DFT results

Compound & Symmetry & Functional & Result \\
\hline
RbK2CmV2O8 & P-3m1, No. 164 & r2SCAN meta-GGA & electrons per atom (filled shells, Rb 4p) 6.0; band centre from the valence band top (filled shells, Rb 4p) -9.42 eV; electrons per atom (filled shells, K 3p) 6.0; band centre from the valence band top (filled shells, K 3p) -12.46 eV; electrons per atom (filled shells, Cm 6d) 1.2; band centre from the valence band top (filled shells, Cm 6d) -3.32 eV \\
Ti3VN4 & Pm-3m, No. 221 & r2SCAN meta-GGA & electrons per atom (filled shells, Ti 3d) 2.4; band centre from the Fermi level (filled shells, Ti 3d) -4.23 eV; electrons per atom (filled shells, V 3d) 3.5; band centre from the Fermi level (filled shells, V 3d) -2.97 eV; electrons per atom (filled shells, N 2p) 4.2; band centre from the Fermi level (filled shells, N 2p) -5.49 eV \\